DFT results

| crystal | symmetry | functional | plasma energy ħω_p [eV] | rms electron speed at EF [×10⁶ m/s] | logarithmic average phonon frequency ω_log [meV] | Allen–Dynes root-mean-square phonon frequency ω2 [meV] | Eliashberg function moment 2∫ω α²F(ω) dω [meV²] | energy below which phonons contribute 50% of the EPC constant λ [meV] |
|---|---|---|---|---|---|---|---|---|
| Mo5Nb3 | Im-3m, no. 229 | DFT-r2SCAN | 7.8 | 0.87 | 22 | 24 | 150 | 24 |